Simulation summary

When the Zr$_\text{Sr}$ defect in tetragonal strontium hafnate (1 of 8 replaced) is calculated with DFT (r2SCAN), the M$_{tot}$ per cell is 2 μ_B and the maximum site-projected spin moment is 0.939 μ_B.

When the Mn$_\text{Ir}$ defect (next to 12 Ir) in RuIr$_{7}$ in Fm$\bar{3}$m, cubic (1 of 28 replaced) is calculated with DFT (r2SCAN) (remark: doubtful), the M$_{tot}$ per cell is 2.81 μ_B.